{"formula": "RbBeCl₃", "sg": "Cmc2₁", "xc": "WC", "remark": "doubtful: it includes the strain energy of another functional's geometry", "formation energy [eV/atom]": -1.7}
{"formula": "Au₈Ga₂Sb", "sg": "C2/m", "xc": "PBEsol", "formation energy [eV/atom]": -0.1}
{"formula": "ReFeP", "sg": "Pnma", "xc": "TM", "remark": "doubtful: it includes the strain energy of another functional's geometry", "formation energy [eV/atom]": -0.5}
{"formula": "La₂AuGe", "sg": "P4/mmm", "xc": "BEEF-vdW", "remark": "doubtful: it includes the strain energy of another functional's geometry", "formation energy [eV/atom]": -0.8}
{"formula": "strontium arsenide", "sg": "P-3m1", "xc": "PBEsol", "formation energy [eV/atom]": -1.1, "expt.": "Sr3As2 (phase not stated): formation enthalpy -147.3 kcal/mol (298 K)"}
{"formula": "CdHg₂Zn₂Te₅", "sg": "C2", "xc": "r2SCAN+D4", "formation energy [eV/atom]": -0.4}
{"formula": "La₆SbTe₃S₂", "sg": "C2/m", "xc": "r2SCAN", "formation energy [eV/atom]": -2.0}
{"formula": "KNaEuNbO₅", "sg": "P4/nmm", "xc": "r2SCAN", "remark": "doubtful: it includes the strain energy of another functional's geometry", "formation energy [eV/atom]": -2.8}